DFT results

KSeO2F (space group P21/m) | HSE06 (remark: without LO-TO splitting) | ω_max(Γ) 936 cm⁻¹
Nb2Ru (space group I4/mcm), on the lattice of Nb2Fe | PBEsol (remark: without LO-TO splitting) | ω_max(Γ) 341 cm⁻¹
YFI2 (space group P63/mmc), -3% biaxial strain in the (11-20) plane | vdW-DF (remark: without LO-TO splitting) | ω_max(Γ) 298 cm⁻¹
CoMn (space group Pm-3m) | HSE06 (remark: doubtful; without LO-TO splitting) | ω_max(Γ) 249 cm⁻¹
rock-salt magnesium selenide (space group Fm-3m), -4.5% uniaxial strain along [111] | PBEsol (remark: without LO-TO splitting) | ω_max(Γ) 203 cm⁻¹
Sr2Ni2Si5Ge (space group Amm2), at 2 GPa | PBEsol (remark: without LO-TO splitting) | ω_max(Γ) 371 cm⁻¹
MoVN2 (space group P-6) | PBEsol (remark: without LO-TO splitting) | ω_max(Γ) 654 cm⁻¹
AlTe (space group Fm-3m), on the lattice of GaTe | AM05 (remark: without LO-TO splitting) | ω_max(Γ) 142 cm⁻¹
Ba2Zr2AsP (space group Imma) | r2SCAN (remark: without LO-TO splitting) | ω_max(Γ) 275 cm⁻¹
CdZn4SeTe4 (space group R3m) | PBEsol (remark: without LO-TO splitting) | ω_max(Γ) 219 cm⁻¹
Rh2ZnSi2 (space group P4/mbm) | PBEsol (remark: without LO-TO splitting) | ω_max(Γ) 442 cm⁻¹
Sr2Fe3O5 (space group Cmmm) | PBEsol (remark: doubtful; without LO-TO splitting) | ω_max(Γ) 565 cm⁻¹